crystal; symmetry; system; method; remark; result
anatase TiO2 with 2 Bi for Ti and 1 O vacancy in 8 formula units; -; lowest arrangement found, stress-free, space group P-1, the ideal anatase cell's axes a ≤ b, single domain at 0 K and fixed strain; PBEsol; "the same calculation in r2SCAN+rVV10 missed its lab check; the anatase cell is probably only metastable"; "permittivity between fields of ±1 MV/cm (along b) 32.6; polarization induced by 1 MV/cm (along b) 2.80 μC/cm²; energy density stored at 1 MV/cm (along b) 1.41 J/cm³"
second intermediate in the aqueous cleavage of the Ge-O bond of Ge(OH)3-OH by HF with H3O⁺; -; "3 further explicit waters, etchant at 1 mol/L, its parts already together, associative path; at this point: adduct"; ωB97M-V/SMD//B3LYP-D4; -; "Ge-O Wiberg bond order (bond to the leaving group) 0.72; intrinsic atomic orbital charge on the central Ge 1.80 e; intrinsic atomic orbital charge on the leaving O -0.83 e; Ge-F Wiberg bond order (new bond) 0.53"
wurtzite GaN alloyed with La at 16.7% of the cation sites; -; (0001) film with ε_xx = ε_yy = -1% in the film plane, one Ga40La8N48 SQS supercell, all dipoles reversed together via the layered hexagonal structure; HSE06 on r2SCAN+rVV10 geometries; not checked against measurements; switching barrier 458.4 meV per formula unit
trimethyl indium adsorbed on the bare (10-10) facet of GaN; -; non-dissociative adsorption, θ = 1.01 nm⁻²; r2SCAN+rVV10; at best metastable, as a reacted form is lower in r2SCAN+rVV10; "shortest bond from adsorbate In to surface N 2.32 Å; largest change in In-C bond length on adsorption 0.075 Å; largest change in C-H bond length on adsorption 0.010 Å"
interface model of orthorhombic Hf0.5Zr0.5O2(100) on a-SiO2; -; "O atom (bonded to 2 Si at 1.61 Å with an angle of 132°; 6.1 Å into the amorphous SiO2 from the interface) in a stack"; PBEsol ΔSCF on HSE06 geometries; "atoms' shifts narrowly missed their lab check; one small model of the interface; the alloy is an ordered stand-in; includes this model's interface dipole"; "core-level O 1s binding-energy shift (relative to the mean line inside the orthorhombic Hf0.5Zr0.5O2) 1.73 eV; initial-state part of the O 1s shift (relative to the mean line inside the orthorhombic Hf0.5Zr0.5O2) 0.02 eV; final-state (screening) part of the O 1s shift (relative to the mean line inside the orthorhombic Hf0.5Zr0.5O2) 1.71 eV"
aluminum nitride; P63mc; periodically ordered alloy containing 1 In_Al per 8 Al lattice sites, WZ structure, P3m1 Al7InN8 cell, charge state q = 0, (10-10)[-12-10] shear loading, other σ_ij = 0; r²SCAN; -; "true shear stress (at 1.4% shear strain) 1.67 GPa; true shear stress (at 3.5% shear strain) 4.14 GPa; true shear stress (at 7% shear strain) 8.05 GPa; true shear stress (at 10.5% shear strain) 11.5 GPa; true shear stress (at 14% shear strain) 14.4 GPa; true shear stress (at 17.5% shear strain) 16.6 GPa"
an extra Cu atom in amorphous LaAlO3; -; charge 0, mean over cells; HSE06 on r2SCAN geometries; "not checked against measurements; a learned potential made the glass; charge or spin leaves the guest in some cells"; barrier to migrate 10 Å from its lowest site 1.49 eV
a-SiN:H ([H] = 20 at.%, cell composition Si44N62H26); -; one CO molecule, lowest-energy site in one cell, centered 2.99 Å from the nearest atom of the pristine glass, shortest contact C–H 2.55 Å; rev-vdW-DF2 on r2SCAN+rVV10 geometries; "not checked against measurements; the glass is a bond-switching model; for the intact gas, which may also react with the glass"; solution energy (from the free gas, negative if bound) -0.45 eV
a-HfO2 (6.7 OH/nm²); -; "HfI4 adsorbed on a full inhibitor layer of acetylacetone (enol) (bound by Hacac + OH* → C5H7O2* + H2O; 3.3 per nm²), less one molecule per cell,, 1.19 nm² slab cell, gas phase at 10 Pa"; transition-state theory on ωB97M-V//r2SCAN+rVV10; "not checked against measurements; one patch of a glass that a learned potential made; with estimated vibrations"; log10 of the equilibrium fractional coverage by the intact molecule, ignoring reactions (250 °C) 0.0
ZrCl4 adsorbed on β-Si3N4(0001) with 6.0 F and 6.0 NH per nm²; -; coverage 0.67 per nm², intact; r2SCAN+rVV10; -; "deformation energy of the surface 0.06 eV; deformation energy of the adsorbate 0.17 eV; interaction energy of the deformed adsorbate and surface -0.91 eV; nonlocal dispersion term of the adsorption energy -0.39 eV; zero-point energy change on adsorption 0.02 eV; highest harmonic wavenumber of the adsorbate 414 cm-1"
hydroxylated α-Al2O3(0001), with 15.3 bridging OH per nm²; -; reaction O-H* + SiMe3Cl → O-SiMe3* + HCl (first ligand exchange), 1.37 nm² cell; rev-vdW-DF2//r2SCAN+rVV10; "r2SCAN+rVV10 missed its lab check on barriers; a lower path may exist"; "activation barrier (from the adsorbed state) 1.69 eV; transition-state energy (relative to the separated reactants) 1.23 eV; overall barrier (largest rise from any state to a later one, desorption included) 1.69 eV"
rhombohedral lithium tantalate; R3c; LiNbO3-type crystal, 1D strain normal to (0001), transverse cell dimensions held constant; r²SCAN; "not checked against measurements; approximate; only a few wavevectors were tested"; "true stress at the first instability (an elastic one) 24.4 GPa; engineering tensile strain at the first instability 11.1 %"
am-In2O3; -; "O atom (bonded to 3 In; to 4 In without the defect; 1.78 Å from the defect) at an O vacancy (charge +2; the missing O was bonded to 4 In; nearest metals In at 2.1 Å, In at 2.2 Å, In at 2.9 Å, In at 3.0 Å and In at 3.9 Å)"; LAK on r2SCAN geometries; "such values missed their lab check; a learned potential made the glass"; quadrupole coupling C_Q of ¹⁷O 5.34 MHz
protonolysis reaction MoO2Cl2(g) + H2O2(g) → MoO2(OOH)Cl(g) + HCl(g); -; -; transition-state theory with Eckart tunneling on PW6B95-D3(BJ)//ωB97X-D3(BJ); the same calculation in ωB97M-V missed its lab check on rates; "log10 of the rate constant in cm³ molecule⁻¹ s⁻¹ (100 °C, high-pressure limit) -21.6; log10 of the rate constant in cm³ molecule⁻¹ s⁻¹ (200 °C, high-pressure limit) -20.2; log10 of the rate constant in cm³ molecule⁻¹ s⁻¹ (300 °C, high-pressure limit) -19.1; log10 of the rate constant in cm³ molecule⁻¹ s⁻¹ (400 °C, high-pressure limit) -18.4"
clean Rh(111) surface; -; "F atom (bonded to S, and to Rh of the surface; one of 2 alike) of intact adsorbed SF4, at a coverage of 1.01/nm²"; r2SCAN+rVV10; -; "bond length F-S 1.79 Å; bond length F-Rh (to the surface) 2.23 Å; height above the adsorbate-free surface's top heavy atom 2.2 Å"
amorphous Ta2O5 with 4.7 OH per nm²; -; "reaction O-H* + Hf(NMe2)4 → O-Hf(NMe2)3* + HNMe2 (Hf(NMe2)4 = tetrakis(dimethylamido)hafnium) at a full inhibitor layer of trimethoxy(propyl)silane (bound by Si(nPr)(OMe)3 + H* → SiC5H13O2* + CH4O; 1.6 per nm²), less one molecule per cell,, 1.27 nm² cell, gas at 10 Pa"; transition-state theory on HSE06-D3(BJ)//r2SCAN+rVV10; "not checked against measurements; a higher saddle may lie on the way; an unconfirmed saddle; one patch of a glass that a learned potential made; the slab has a lower form; with estimated vibrations"; "log10 of the net rate per site in s⁻¹, ignoring competing reactions (150 °C) 4.1; log10 of the net rate per site in s⁻¹, ignoring competing reactions (250 °C) 3.7; log10 of the net rate per site in s⁻¹, ignoring competing reactions (350 °C) 2.3"
Sn in place of one Al atom 5.5 Å below the Al-terminated γ-TiAl(110) surface; -; indices of the four-atom cell; RPBE on rescaled rev-vdW-DF2 geometries; the same calculation in rev-vdW-DF2 missed its lab check on pure metals; substitution energy (Sn taken from solid α-Sn, Al returned to solid Al) 0.41 eV
polar orthorhombic (Pca21) HfO2 with N on 9.38% of the anion sites and compensating vacancies on 4.69% of the O sites; -; stress-free, Hf32O55N6 cell; r2SCAN+rVV10; -; "mean Bader charge of Hf 2.69 e; mean Bader charge of O -1.37 e; mean Bader charge of N -1.78 e"
reaction Hdmap* → dmap* + H* on Ni/Si-terminated NiSi(010) (axes b < a < c); -; Hdmap: 1-dimethylamino-2-propanol, dmap: 1-dimethylamino-2-propoxide; r2SCAN+rVV10//rev-vdW-DF2; not checked against measurements; reaction energy (each species adsorbed separately) -1.50 eV
[YF5(H2O)]²⁻(aq); -; six-coordinate octahedral, total spin 0; ωB97M-V/SMD//B3LYP-D4 with 12 explicit outer waters; -; total intrinsic atomic orbital charge on the outer waters -0.46 e
rutile GeO2; P42/mnm; Ag on Ge's site, in its lowest form at each charge; HSE06; not checked against measurements; "transition level above valence band (0/-1) 1.48 eV; pressure coefficient of the transition level's height above the valence band (0/-1) 11 meV/GPa; pressure coefficient of the transition level's depth below the conduction band (0/-1) 42 meV/GPa"
CoSi2; Fm-3m; interstitial Hf; PBEsol + defect scattering theory; not checked against measurements; residual resistivity in the dilute limit 6.03 μΩ cm per at.%
intermediate of the gas-phase ligand exchange Ni(tmeda)Cl2 + AlH3 → NiH(tmeda)Cl + AlH2Cl; -; "triplet, with both the old and the new bonds; tmeda: tetramethylethylenediamine"; ωB97X-D3(BJ); -; "Ni-Cl distance (bond that the reaction breaks) 2.51 Å; Ni-Cl Mayer bond order (bond that the reaction breaks) 0.35; Al-H distance (bond that the reaction breaks) 1.69 Å; Al-H Mayer bond order (bond that the reaction breaks) 0.53; Ni-H distance (bond that the reaction forms) 1.69 Å; Ni-H Mayer bond order (bond that the reaction forms) 0.43"
gas-phase reaction Ru(chd)(CO)2 + C6H5OH → RuH(OC6H5)(chd)(CO)2; -; "second reactant: a molecular model of a phenolic hydroxyl; surface modeled: an oxidised carbon mask, or a resist; chd: 1,3-cyclohexadiene"; ωB97M-V//ωB97X-D3(BJ); not checked against measurements; "reaction enthalpy at 298 K -23.3 kJ/mol; Gibbs energy of reaction at 100 °C and 1 bar 42.5 kJ/mol; Gibbs energy of reaction at 200 °C and 1 bar 61.3 kJ/mol; Gibbs energy of reaction at 300 °C and 1 bar 79.9 kJ/mol; Gibbs energy of reaction at 400 °C and 1 bar 98.6 kJ/mol"
an isolated pair of neutral Al and Sc atoms; -; lowest electronic state found, relative to the separate atoms; scalar-relativistic ωB97M-V; not checked against measurements; "interaction energy (1.6 Å apart) 6.689 eV; interaction energy (1.8 Å apart) 3.376 eV; interaction energy (2 Å apart) 1.407 eV; interaction energy (2.2 Å apart) 0.210 eV; interaction energy (2.4 Å apart) -0.505 eV"
otherwise H-covered Si(001)-2×1, with one Ge atom in the nearest like top site that isn't bonded to the site; -; reaction Si2H6(g) → SiH3* + SiH3* (dissociative adsorption) at the two atoms of one dimer (bare Si and bare Si), 2.36 nm² cell; HSE06-D3(BJ)//r2SCAN+rVV10; not checked against measurements; "adsorption energy before reaction (negative if bound) -0.59 eV; reaction energy (from the separated reactants to the product) -2.88 eV"
aniline adsorbed on bare α-MoO3(010); -; coverage 0.77 per nm², intact; HSE06-D3//r2SCAN+rVV10; the gap nearly closes, so it's sensitive to the cell and method; adsorption energy (negative if bound) -0.50 eV
indium phosphide; -; boron at the phosphorus position; DD-RSH-CAM; a further charge may be stable; "highest stable charge 0.00 e; lowest stable charge -2 e"
Σ3 (55-1)/(117)[1-10] asymmetric tilt interface of CsCl-structured RuAl; -; -; r²SCAN; -; "shortest Al-Al distance 2.49 Å; shortest Al-Ru distance 2.42 Å; shortest Ru-Ru distance 2.32 Å"
Hf0.5Zr0.5O2 in the polar orthorhombic Pca2_1 phase; -; (101) layer strained biaxially by -2%, random alloy modelled by a single Hf16Zr16O64 SQS, no domain walls, long axis as 1 and polarization direction as 3, fluorite taken as the nonpolar reference; r2SCAN+rVV10; -; "clamped-ion piezoelectric constant e33 0.65 C/m²; internal-strain part of the piezoelectric constant e33 -2.47 C/m²; clamped-ion elastic constant C33 452 GPa"
clean W(110) surface; -; "reaction HfCp(NMe2)3 → C11H22HfN3* + H* (by C-H scission; HfCp(NMe2)3 = (cyclopentadienyl)tris(dimethylamido)hafnium) at a full inhibitor layer of 1,3-dimethylimidazol-2-ylidene (bound by IMe → C5H7N2* + ½ H2; 3.4 per nm²), less one molecule per cell,, 1.48 nm² supercell"; rev-vdW-DF2//r2SCAN+rVV10; "not checked against measurements; its electronic state is in doubt"; activation barrier (from the adsorbed state) 0.42 eV
Cl-for-O substitution in amorphous In-Ga oxide with 2 In to every 1 Ga; -; charge +1, as a chloride ion, with Cl bonded to In at 2.46 Å, In at 2.57 Å, Ga at 2.68 Å; r²SCAN; a learned potential made the glass; "highest harmonic wavenumber of the defect's atoms, with the host held 302 cm-1; Bader charge of that Cl -0.66 e"